Simulation summary

| formula | case | functional | remark | E(separated products) − E(separated reactants) [eV] |
|---|---|---|---|---|
| OH-terminated amorphous HfO2 (6.7 OH nm⁻²) | reaction O-H* + HfCl4 → O-HfCl3* + HCl at a full inhibitor layer of pivalic acid (bound by tBuCOOH + OH* → C5H9O2* + H2O; 3.3 per nm²), less one molecule per cell,, cell footprint 1.19 nm² | ωB97M-V//r²SCAN+rVV10 | not checked against measurements; one patch of a glass that a learned potential made | -0.77 |